H6InIrK2 (Fm-3m) / r²SCANh / volume per atom 14 Å3/atom
B2BeW (Cmcm) / r2SCAN / volume per atom 8 Å3/atom